formula, space group, theory, CBM effective mass [m_e]
Y2SeO5, Aem2, r2SCAN+rVV10, 1.76